Calculated properties

Formula; Symmetry; System; Theory; Workfunction [eV]
Ca6Pd5Ag; -; (010) slab, ~15 Å slab cut parallel to the {110} planes of the cubic parent structure; PBEsol; 2.89
Sc2Pd2Sn; R-3m; (0001) surface, 4.9 Å film; r²SCAN; 3.00